Calculated properties

RPBE molecular dynamics predicts that one impact of a neutral 8 eV He atom on bare W(100) surface (incident along the normal, on a line that passes 1.29 Å from W at the top and 1.64 Å from W at the top, slab at 0 K) (remark: not checked against measurements; the slab relaxed to another structure in this functional; one trajectory, not a mean) has a kinetic energy of the reflected He of 6.76 eV and a share of its energy that the reflected He keeps of 84.5 %.